Calculated properties

Within r2SCAN meta-GGA, an orthorhombic BaGeO3(001) slab [#19] (6.4 Å film) is found to have an ionization energy of 5.45 eV.